We ran r2SCAN on CrPtPd6 (space group P4/mmm, No. 123) and found that its lattice constant a is 5.506 Å and its lattice constant c is 3.926 Å.

We ran BEEF-vdW on Sc7TaAg4Zn4 (space group I4/mmm) (close pair) and found that its density of states within about 0.4 eV of the Fermi level is 0.952 states/eV per atom.

When the (110) facet of MgPtNiAl (space group F-43m, No. 216) (8.5 Å thin film) is calculated with HSE06, the calculated band gap is 0.00 eV.

When AuAsO4 (space group I-4, No. 82) is calculated with HSE06, the bulk modulus is 54 GPa.

When Zr substituting for U in U2N3 (space group P-3m1) (1 in 12) is calculated with PBEsol, the lattice constant a is 3.646 Å, the lattice constant c is 5.653 Å, the mean distance from the doped site to its 7 nearest neighbours is 2.331 Å and the change in volume per atom is -0.969 %.

We ran TASK on MgCd2Cl6 (space group C2/m, No. 12) and found that its mean electron effective mass is 0.66 m_e.

When a neutral V_Nb center in K3Nb2BiO9 (space group P-3m1, No. 164) (calculated in a cell of 30 atoms) is calculated with PBEsol (remark: doubtful: two programs disagree under PBEsol), the largest spin moment on one atom is 0.845 μB.

We ran HSE06 on Ac2CoSnO6 (space group C2/m, No. 12) (remark: not the ground state) and found that its calculated widest gap near the Fermi level is 3.782 eV, its calculated gap between filled and empty levels is 3.782 eV and its largest spin moment on one atom is 2.692 μB.